DFT results

| crystal | case | functional | remark | result |
|---|---|---|---|---|
| elementary step cyclo[C(CH3)CH2CH2CH2CH2CH]* → cyclo[C(CH3)CH2CH2CH2CHCH]* + H* on the Mo(110) surface | - | rev-vdW-DF2 | this method missed its lab check | activation energy from the adsorbed reactant 0.15 eV; transition-state energy relative to the gas-phase reactant -1.37 eV |
| Ge | substitutional vanadium dopant, defect conc. 1E20/cm3, q = -1, 2 unpaired e⁻, excl. free-carrier scattering | PBEsol (partly with r2SCAN force constants) + T-matrix and Boltzmann transport | the same calculation in r2SCAN missed its lab check on dopants that give free carriers; leaves out scattering by the defect's spin or reorientation; from a small supercell, whose images affect the defect strongly; the host's gap nearly or wholly closes in this functional | lattice thermal conductivity κL at 300 K for a boundary mean free path of 20 nm 5.67 W/(m·K); lattice thermal conductivity κL at 300 K for a boundary mean free path of 100 nm 10.3 W/(m·K); lattice thermal conductivity κL at 300 K for a boundary mean free path of 1000 nm 16.8 W/(m·K) |
| CH3C(CH2)O* dissociation to CH2C(CH2)O* + H* at the (10-15) surface of ruthenium | - | optB88-vdW//rev-vdW-DF2 | not checked against measurements | reaction energy at infinite separation of the adsorbed species -0.26 eV |
| underdense amorphous InGaZnO4 of density 5.53 g/cm³ | O atom (neighbours Ga at 1.88 Å (which has 4 O), In at 2.12 Å (5 O), In at 2.20 Å (6 O); 3.09 Å from the defect) at an O vacancy holding one H (charge -1; as H on metal; the missing O was bonded to 1 In and 2 Ga; nearest metals Ga at 1.6 Å, In at 2.3 Å, Ga at 2.6 Å, Zn at 3.5 Å and Ga at 3.5 Å) | LAK on r2SCAN geometries | such values missed their lab check; a learned potential made the glass; metals trap two of the electrons, and in HSE06 such forms are almost never as stable as charge +1; includes a lasting rearrangement of the glass | ¹⁷O QCC (C_Q) 4.49 MHz; quadrupole asymmetry parameter η 0.89 |
| gas-phase negative ion formation via e⁻ + MoHCl2 → MoCl2⁻ + H | - | B2GP-PLYP-D3(BJ)//ωB97X-D3(BJ) | not checked against measurements | thermochemical threshold at 0 K 0.05 eV |
| platinum (110) surface, bare before adsorption, with 6.9 × 10¹⁴ Cl atoms/cm² adsorbed | removal of one surface atom as PtCl2(g), surface area of 0.87 nm² per cell | rev-vdW-DF2//r2SCAN+rVV10 | not checked against measurements; an upper bound | minimum removal energy over the sites sampled, any ligands coming from the surface 3.82 eV |
| HfO2 on the In-terminated (001) face of InP | model's 38 P atoms bonded to four In in the InP in a stack | PBEsol on HSE06 geometries | atoms' shifts narrowly missed their lab check; one small model of the interface | average P 2p binding-energy shift in the initial-state approximation, referenced to the mean of the phosphorus atoms inside the InP -0.01 eV; lowest initial-state contribution to the phosphorus 2p chemical shift from the mean peak position inside the InP -0.30 eV; P 2p core-level BE shift (initial state, highest value, relative to the mean inside the InP) 0.16 eV |
| monoclinic ZrO2 | Te substituting for O (TeO), at the O site with 4 Zr neighbors (average distance 2.21 Å), spin moment 1 μB in the +5 charge state and 0 μB in the +4 charge state, with the +4 charge state in a metastable structure | r2SCAN | it has rearranged away from the named sites; one charge is never the lowest (negative U); an unsure charge correction; such values missed their lab check | FWHM at 0 K of the luminescence from electron capture by a centre of charge +5 0.46 eV |
| the gas-phase dissociative ionization e⁻ + C2H5F → CH2FCH2⁺ (rearranged) + H + 2 e⁻ | parent molecule: fluoroethane | ωB97M-V//ωB97X-D3(BJ) | - | thermochemical threshold at 0 K 11.94 eV |
| neutral Si–N hydrolysis of Si(OH)3-NH2 (Si3N4 cluster model) in water | microsolvated by 3 additional waters, in pure water, associative channel | DLPNO-CCSD(T)/CBS//B3LYP-D4 plus ωB97M-V/SMD solvation | this method missed its lab check; the change with temperature is unreliable; ωB97M-V's Si-N barriers are far below those from measured etch rates | base-10 logarithm of the per-bond Eyring rate (s⁻¹) in neat water at 80 °C 2.2; base-10 logarithm of the per-bond Eyring rate (s⁻¹) in neat water at 160 °C 2.6 |
| isolated system of one neutral oxygen atom and one neutral manganese atom | different orbitals for different spins, lowest state found | scalar-relativistic Hartree-Fock | unlike r2SCAN's | net number of unpaired electrons at 0.2 Å 3; net number of unpaired electrons at 0.25 Å 3; net number of unpaired electrons at 0.3 Å 3; net number of unpaired electrons at 0.35 Å 3; net number of unpaired electrons at 0.45 Å 3; net number of unpaired electrons at 0.5 Å 3 |
| the first transition state in the aqueous cleavage of the Ge-Ge bond of Ge(GeH3)(OH)2-GeH3 (a cluster model of germanium) by OH⁻ with N(CH3)4⁺ | 3 further explicit waters, etchant at 1 mol/L, its parts already together, associative path; at this point: Ge-O forms | ωB97M-V/SMD//B3LYP-D4 | - | Ge-Ge WBO (bond to leaving group) 0.94; intrinsic atomic orbital partial charge on the central germanium atom 0.92 e; partial charge on the leaving germanium from intrinsic atomic orbital analysis 0.25 e; Wiberg index for the partially formed Ge-O bond 0.05 |